Computed values

| Formula | Symmetry | System | Method | Remark | Result |
|---|---|---|---|---|---|
| the gas-phase reaction TaF4(NEtMe) → TaF4(NHMe) + C2H4 | - | - | r2SCAN-D4//PBE0-D3(BJ) | not checked against measurements | one-step activation enthalpy at 298 K 271.5 kJ/mol |
| CrB-type HfAl | - | - | LAK | not checked against measurements | ρλ along the a axis at constant λ 7.08 ×10⁻¹⁶ Ω m²; (ρ₀λ)_b, constant mean free path 21.1 ×10⁻¹⁶ Ω m²; (ρ₀λ)_c, constant mean free path 19.6 ×10⁻¹⁶ Ω m²; ρλ averaged over directions at constant λ 12.5 ×10⁻¹⁶ Ω m² |
| gas-phase reaction BH2(NEt2) → BH(NEt2) + H | - | - | a collision-limit estimate on ωB97M-V//PBE0-D3(BJ) | not checked against measurements | log₁₀ of the upper-bound high-pressure-limit rate coefficient in s⁻¹ at 200 °C -32.4; log₁₀ of the upper-bound high-pressure-limit rate coefficient in s⁻¹ at 300 °C -23.8; log₁₀ of the upper-bound high-pressure-limit rate coefficient in s⁻¹ at 400 °C -17.6 |
| amorphous In-Zn oxide (In:Zn = 1:2) | - | O atom (bonded to 1 In and 3 Zn at 1.90 to 2.37 Å), defect-free, quenched sample 2 | r2SCAN | such values missed their lab check; a learned potential made the glass | ¹⁷O quadrupole coupling C_Q (eQV_zz/h) -2.99 MHz; quadrupolar asymmetry parameter ηQ 0.50 |
| free pair of neutral molybdenum and lead atoms | - | lowest-energy state found, with respect to the isolated atoms | scalar-relativistic PBE0 | not checked against measurements; lacks spin-orbit coupling, which matters here | interatomic potential at 1.1 Å 190.5 eV; interatomic potential at 1.2 Å 126.9 eV; interatomic potential at 1.3 Å 85.53 eV; interatomic potential at 1.4 Å 58.06 eV; interatomic potential at 1.5 Å 39.14 eV; interatomic potential at 1.6 Å 26.07 eV |
| Sn(NMe2)4 adsorbed on fluorinated monoclinic HfO2(001), with 7.6 bridging F per nm² | - | coverage 0.95 per nm², intact | rev-vdW-DF2//r2SCAN+rVV10 | not checked against measurements; one of several forms of this termination; the surface is metastable, as it has a lower form | adsorption energy (negative if bound) -2.43 eV |
| hafnium zirconate | Pc, no. 7 | substitutional Sc on the Hf site complexed with a H interstitial defect, polar orthorhombic phase, Hf and Zr in alternate (001) planes, charge +1, C1 symmetry, local vibrational mode: the highest of 3, mainly a stretch of O-H | RPBE at r2SCAN's lattice | - | harmonic vibrational frequency 3417 cm-1 |
| (0001)-oriented AlN with NH₂ (θ = 0.75) and NH₃ (θ = 0.25) on separate top Al atoms, after Br-for-NH₂ substitution at an areal density of 6.0 × 10¹⁴ cm⁻² | - | 1.00 nm² surface cell | r2SCAN+rVV10 | a rebuilt layer, which a real surface needn't reach; the polar slab has an unscreened field | VBM of the upper half of the slab vs. vacuum -6.12 eV; lowest unoccupied state in the upper half of the slab, referenced to the vacuum level -2.11 eV |
| pre-reaction complex of the gas-phase protolysis SiBr₄ + N₂H₄ → SiBr₃NHNH₂ + HBr | - | calculated as a singlet | ωB97X-D3(BJ) | - | H-Br internuclear distance for the bond formed in going from reactants to products 2.64 Å; Mayer bond order of the H–Br bond formed in the reaction 0.04 |
| gas-phase dissociative ionization e⁻ + SiI(OMe)3 → SiI(OMe)2⁺ + OCH3 + 2 e⁻ | - | - | B2GP-PLYP-D3(BJ)//ωB97X-D3(BJ) | not checked against measurements | thermodynamic threshold (T = 0 K) 11.54 eV |
| elemental silicon | - | substitutional In complexed with a Na interstitial defect, charge 0, atom: In with 4 Si at 2.45 to 2.61 Å and 1 Na at 2.59 Å, part of the defect | PBEsol ΔSCF on r2SCAN geometries | such values missed their lab check, which had only other elements; one k-point can split like atoms by about 0.3 eV | ΔEB(In 3d) relative to In_Si (q = -1) 0.53 eV |
| trisilicon tetranitride (101̄1) surface | P6₃/m, no. 176 | β-Si3N4-type structure, 15.9 Å slab, relaxed in the 1×1 cell, cut between atomic planes 0.26 Å apart, with N outermost on both sides | r2SCAN | may depend on the slab's thickness; may be a surface state | binding energy of the highest occupied state relative to the vacuum level 6.17 eV |